non-crystalline InGaZnO4, In atom (neighbours O at 2.10, 2.13, 2.15, 2.23, 2.26 and 2.40 Å; nearest metal Zn at 3.07 Å; 4.02 Å from the defect) at an O vacancy holding one H (charge 0; as H on metal; the missing O was bonded to 1 In, 1 Ga and 1 Zn; nearest metals Ga at 1.6 Å, In at 1.8 Å, Ga at 2.6 Å, Ga at 3.5 Å and Ga at 3.6 Å) by LAK on r2SCAN geometries (remark: not checked against measurements; a learned potential made the glass; the structure isn't a minimum in HSE06; the isotropic part lacks core polarization; this form is never the stable one in HSE06) -> isotropic hyperfine parameter a for In-115 61.1 MHz, smallest-magnitude principal value of the ¹¹⁵In hyperfine tensor 58.9 MHz, intermediate-magnitude principal value of the ¹¹⁵In hyperfine tensor 58.9 MHz, ¹¹⁵In hyperfine interaction along the principal axis of strongest coupling 65.6 MHz